Computed values

| Compound | Symmetry | Method | Principal EFG component V$_{zz}$ at the Ca site [×10²¹ V/m²] | Electric field gradient asymmetry η at the calcium nucleus | Magnitude of C$_Q$(Ca) [MHz] | Highest Ca NQR frequency [MHz] | Principal EFG component V$_{zz}$ at the Mg site [×10²¹ V/m²] | Electric field gradient asymmetry η at the magnesium nucleus |
|---|---|---|---|---|---|---|---|---|
| CaMgTi2O6 | C2/c | r2SCAN | 2.71 | 0.85 | 2.68 | 0.529 | -0.62 | 0.16 |